With ωB97X-D3(BJ), we obtain for gaseous MoO2Cl(OtBu)⁺ (doublet, cation of: (tert-butoxo)chlorodioxomolybdenum) a Hirshfeld charge q(Mo) of 1.00 e, a Hirshfeld charge per terminal O on the central Mo atom of -0.26 e, a Hirshfeld charge q(Cl) of -0.07 e, an OtBu Hirshfeld charge of 0.59 e, a Hirshfeld ρ<sub>s</sub>(Mo) of -0.01 and a Hirshfeld spin population ρ<sub>spin</sub> of each single-atom O substituent on the central Mo of 0.02.
Calculations on the [0-11]-oriented step edge, as found on vicinal surfaces inclined toward (100), on the (211) face of molybdenum in Im-3m (unreconstructed monatomic step, vicinal (12 5 5) surface, terrace width 15.3 Å, Mo atom with coordination number 7 (cutoff 3.25 Å)) with PBEsol yield a z − z<sub>bulk</sub> (z along the outward normal of the vicinal surface) of -0.22 Å, a mean signed deviation of bond lengths from their bulk values of -3.7 % and an occupied d-band center relative to the Fermi level of -2.09 eV.
Calculations on carbon replacing oxygen complexed with the hydrogen interstitial in alpha-quartz silicon dioxide in P3<sub>2</sub>21 (charge 0, spin 1/2, about C1 symmetry, nucleus: O with 2 Si at 1.61 to 1.62 Å, 2.85 Å from the atom with the most spin) with HSE06 yield a principal component of A(¹⁷O) with the smallest absolute value of 0.66 MHz, an intermediate-magnitude principal value of the ¹⁷O hyperfine tensor of 0.70 MHz, a largest-magnitude principal value of the ¹⁷O hyperfine tensor of -9.91 MHz and a core contribution to the ¹⁷O Fermi contact term of 2.67 MHz.
With r²SCAN with semicore states, we obtain for an O atom (bonded to 1 In, 2 Ga and 1 Zn at 1.89 to 2.24 Å) in amorphous InGaZnO4 of low density (5.53 g/cm³) (defect-free, quenched sample 8) (remark: such values missed their lab check; a learned potential made the glass) a ¹⁷O quadrupolar coupling constant C_Q of -3.28 MHz.
Calculations on the etch step *AlCl + *Cl → AlCl2(g) (the Al is an adatom, and takes Cl from the terrace) on Al(111) with a terrace Cl coverage of 0.9 nm⁻² (periodic surface cell, 1.10 nm² in area) with RPBE//r²SCAN+rVV10 (remark: not checked against measurements; the open-shell product is less sure; the saddle may be that of another motion) yield an effective barrier including desorption, defined as the largest rise from any state to a later state of 1.59 eV.
Calculations on zirconium replacing aluminum in alpha-aluminium oxide (+1 charge state, 1 × 10²⁰ defects per cm³, excluding phonon scattering by free carriers) with PBEsol (partly with r²SCAN force constants) + T-matrix and Boltzmann transport (remark: the same calculation in r2SCAN missed its lab check on dopants that give free carriers) yield a mean phonon-defect scattering rate τ⁻¹ at 2 THz from the mass perturbation V<sub>M</sub> alone of 0.58 ns⁻¹, a mean phonon-defect scattering rate τ⁻¹ at 3 THz from the mass perturbation V<sub>M</sub> alone of 4.4 ns⁻¹, a mean phonon-defect scattering rate τ⁻¹ at 4 THz from the mass perturbation V<sub>M</sub> alone of 30 ns⁻¹, a mean phonon-defect scattering rate τ⁻¹ at 6 THz from the mass perturbation V<sub>M</sub> alone of 170 ns⁻¹, a mean phonon-defect scattering rate τ⁻¹ at 8 THz from the mass perturbation V<sub>M</sub> alone of 76 ns⁻¹ and a mean phonon-defect scattering rate τ⁻¹ at 12 THz from the mass perturbation V<sub>M</sub> alone of 37 ns⁻¹.
With r²SCAN+rVV10, we obtain for the CCl<sub>4</sub> adsorption complex on clean Cu(111) (adsorbed without dissociation, 1.14/nm²) (remark: at best metastable, as a reacted form is lower in r2SCAN+rVV10) a shortest adsorbate–surface Cl–Cu distance of 2.62 Å and a largest Δr(C–Cl) upon adsorption of 0.030 Å.
With RPBE, we obtain for an O monomer on Ir(111) (remark: the same calculation in r2SCAN+rVV10 missed its lab check on barriers) a hopping barrier along the easiest diffusion direction of 0.464 eV.